First-principles data

1. cubic RhMn (110) surface (space group Pm-3m), 16.7 Å film: LDA mean distance to the nearest neighbour 2.523 Å, distance between the film's outermost nuclei 14.73 Å, shortest distance between two atoms 2.440 Å
2. ZnHgSTe (space group P3m1), neutral Hg vacancy, 36-atom cell, from the pure elements: PBE+D4 (remark: doubtful: it includes the strain energy of another functional's geometry) formation energy 1.85 eV
3. wurtzite InN (space group P63mc), (11-20) surface, 7.1 Å film: PBEsol ionization potential 5.43 eV
4. trigonal Sn3TiSe8 (space group P-3m1), In dopant on a Sn site (InSn) (site 2 of 2), 1 in 9: PBE theoretical gap between filled and empty levels 0.000 eV
5. rhombohedral CuNiRu2 (space group R-3m): PET-OMat-S (machine-learned potential) shear modulus (Hill average) 103.6 GPa, Young's modulus (Hill average) 268.3 GPa, elastic constant C11 392.2 GPa, elastic constant C12 156.0 GPa, elastic constant C13 126.4 GPa, elastic constant C33 368.0 GPa
6. Ir9Ag2Cu (space group Pm): SevenNet-l3i5 (machine-learned potential) bulk modulus 232 GPa
7. MoWS2Te2, vanadium dopant on a Mo site in a sheet, under +2.4% of biaxial strain in its plane, 16.7% V: PBEsol theoretical widest gap near the Fermi level 0.888 eV, theoretical gap between filled and empty levels 0.000 eV
8. WC-type molybdenum monophosphide (11-20) surface, 9.7 Å film: PBE surface energy 2.38 J/m²
9. monoclinic PbGe5 (001) surface (space group C2/m), 9.8 Å film: r2SCAN+D3(BJ) density of states within about 0.2 eV of the Fermi level 0.301 states/eV per atom
10. tetragonal GaLiNaH2 (space group I4mm): PET-OMat-S (machine-learned potential) lowest optical phonon at the zone centre (negative if imaginary) 109.2 cm⁻¹
11. In3GaSb4 (space group Cm): PBE bulk modulus 38 GPa
12. L12 NiPt3 (111) surface, 9.0 Å film: PBE (remark: not the ground state) surface energy 1.57 J/m²
13. Ta4NbN5 (space group P-6m2), neutral N vacancy (site 3 of 3), 40-atom cell: PBEsol mean outward shift of the defect site's first shell of neighbours 0.009 Å, largest shift of a host atom 0.020 Å
14. tetragonal Al2CuAg (110) surface (space group P4mm), 9.9 Å film: PET-OMat-S (machine-learned potential) surface energy 0.99 J/m²
15. orthorhombic Ca2BaAs2 (100) surface (space group Cmc21), 4.6 Å film: PBEsol theoretical band gap 0.79 eV
16. ZnTe (zinc telluride), neutral Te vacancy (VTe), 32-atom cell, Zn-rich: PBE formation energy 2.03 eV
17. cubic Ag3Al (space group Pm-3m): PBEsol (remark: doubtful: it includes the strain energy of another functional's geometry) energy of mixing from Al and Ag in the Fm-3m structure -89.71 meV/atom
18. cubic Sn3SiC4 (space group P-43m), P dopant on a C site (PC), 1 in 16: SCAN (remark: doubtful: it includes the strain energy of another functional's geometry) substitution energy 0.75 eV
19. rhombohedral In2PSb (11-20) surface (space group R3m), 6.6 Å film: PET-OMat-S (machine-learned potential) surface energy 0.40 J/m²
20. tetragonal Al2RhRu (110) surface (space group P4/mmm), 10.5 Å film: PBEsol (remark: doubtful) density of states within about 0.2 eV of the Fermi level 0.601 states/eV per atom
21. monoclinic molybdenum(IV) telluride, neutral H interstitial (H_i), 24-atom cell: r2SCAN density of states within about 0.4 eV of the Fermi level 0.324 states/eV per atom
22. monoclinic Ti4CN3 (010) surface (space group C2/m), 4.5 Å film: PBEsol surface energy 3.38 J/m²
23. monoclinic Nb6AsP5 (space group C2), neutral As antisite on the P site (AsP) (site 2 of 3), 36-atom cell, from the pure elements: MACE-MPA-0 (machine-learned potential) formation energy 0.68 eV
24. trigonal Pt3Ti2Se10 (space group P-3m1): PBE+D3(BJ) density of states within about 0.4 eV of the Fermi level 0.305 states/eV per atom